At the r²SCAN level, orthorhombic Ti4In intermetallic [Immm] shows an enthalpy of formation of -0.1 eV/atom.

At the r²SCAN level, monoclinic Y3NiPt2 intermetallic [P21/m] shows a N(EF) of 0.63 per eV per atom.

At the r2SCAN + spin-orbit coupling level, triclinic GeI4O12 [P-1] shows a valence-band spin splitting Δv of 0.00 meV, a valence-band linear Rashba/Dresselhaus spin-splitting coefficient of 0.00 eV Å, an energy separation of the spin-split conduction bands of 0.00 meV and a k-linear conduction-band spin-splitting coefficient of 0.00 eV Å.

At the r2SCAN+rVV10 level, triclinic C12H19BO4 [P-1] shows a Bader partial charge averaged over C sites of 0.10 e, a Bader partial charge averaged over H sites of 0.09 e, a Bader partial charge averaged over B sites of 2.29 e and a Bader partial charge averaged over O sites of -1.31 e.

At the r²SCAN level, monoclinic silver magnesium indium sulfide AgMg2InS4 [Cm] shows an average electron effective mass of 0.25 m0.

At the r2SCAN+rVV10 level, K3NdAs2S8 [C2/c] shows a bulk modulus B of 19 GPa.

According to r²SCAN, cubic potassium sodium manganese bromide K4NaMn3Br12 [Im-3m] has a mean atomic spin moment of manganese including its induced spin density of 4.66 Bohr magnetons.

At the r²SCAN level, tetragonal Pd2CeGeSi [I4mm] shows a Ce 5d partial density of states at the Fermi level per eV per Ce atom of 0.53, a Ce 4f partial density of states at the Fermi level per eV per Ce atom of 1.00, a Pd 4d partial density of states at the Fermi level per eV per Pd atom of 0.29, a Ge 4s partial density of states at the Fermi level per eV per Ge atom of 0.044, a Ge 4p partial density of states at the Fermi level per eV per Ge atom of 0.32 and a Si 3p partial density of states at the Fermi level per eV per Si atom of 0.31.

According to r²SCAN, monoclinic niobium chromium boride Nb2Cr3B4 [P21/c] has an ε2 at 0.5 eV excluding the intraband (Drude) term of 104, an ε2 at 0.75 eV excluding the intraband (Drude) term of 64, an ε2 at 1 eV excluding the intraband (Drude) term of 42, an ε2 at 1.25 eV excluding the intraband (Drude) term of 32, an ε2 at 1.5 eV excluding the intraband (Drude) term of 27 and an ε2 at 2 eV excluding the intraband (Drude) term of 20.

According to r2SCAN+U, triclinic lithium strontium plutonium chloride Li2SrPuCl8 [P-1] has an electric field gradient Vzz at Li of 0.094 ×10²¹ V/m², a (Vxx − Vyy)/Vzz at the Li site of 0.40, a Li quadrupolar coupling constant CQ (absolute value) of 0.091 MHz, a highest Li NQR frequency of 0.047 MHz, an electric field gradient Vzz at Sr of 5.68 ×10²¹ V/m² and a (Vxx − Vyy)/Vzz at the Sr site of 0.98.

At the r²SCAN level, tetragonal Au3In intermetallic [I4/mmm] shows an Au 5d partial density of states at the Fermi level per eV per Au atom of 0.080, an In 5s partial density of states at the Fermi level per eV per In atom of 0.15 and an In 5p partial density of states at the Fermi level per eV per In atom of 0.37.

At the r²SCAN level, tetragonal zirconium palladium phosphide ZrPd5P [P4/mmm] shows a G-modulus of 55.1 GPa, an elastic modulus (E) of 150 GPa, a Poisson ratio of 0.36, a crystal density of 9.91 g/cm^3, a K of 180 GPa and a universal elastic anisotropy index of 0.64.

At the r2SCAN+U level, triclinic LiNpO6As [P-1] shows a Bader partial charge averaged over Li sites of 0.92 e, a Bader partial charge averaged over Np sites of 2.94 e, a Bader partial charge averaged over As sites of 2.86 e and a Bader partial charge averaged over O sites of -1.12 e.

At the r2SCAN+rVV10 level, trigonal calcium lanthanum telluride CaLa2Te3 [P-3m1] shows a G-modulus of 25.9 GPa, an elastic modulus (E) of 66.7 GPa, a Poisson ratio of 0.29, a crystal density of 5.85 g/cm^3, a K of 51.9 GPa and a universal elastic anisotropy index of 2.7.

At the r²SCAN level, rhombohedral Sc3Ir4In intermetallic [R-3m] shows a Bader partial charge averaged over Sc sites of 1.64 e, a Bader partial charge averaged over Ir sites of -1.41 e and a Bader partial charge averaged over In sites of 0.71 e.

At the r²SCAN level, tetragonal MgFeRh4Al2 intermetallic [P4/mmm] shows an average atomic basin volume of magnesium from Bader analysis of 4.7 Å³, an average atomic basin volume of iron from Bader analysis of 10.0 Å³, an average atomic basin volume of rhodium from Bader analysis of 20.4 Å³ and an average atomic basin volume of aluminum from Bader analysis of 5.8 Å³.